First-principles data

| Compound | Symmetry | Case | Theory | Remark | Top optical phonon [cm-1] |
|---|---|---|---|---|---|
| orthorhombic In2W3O12 | Pbcn | (001) biaxial strain, ε = +3% | DFT-PBEsol | without LO-TO splitting | 1006 |
| Ca2NCl | R-3m | - | PET-OMat-S (machine-learned potential) | without LO-TO splitting | 404 |